Simulation summary

Within LAK on r2SCAN geometries, an O atom (bonded to 2 In and 1 Ga; 3.87 Å from the defect) at interstitial H (charge +1; as a hydroxyl; nearest metals Ga at 2.5 Å, Ga at 2.6 Å, In at 2.6 Å, Ga at 2.9 Å and Zn at 3.1 Å) in amorphous InGaZnO4 (remark: such values missed their lab check; a learned potential made the glass) is found to have a NQCC C_Q for ¹⁷O of 5.41 MHz.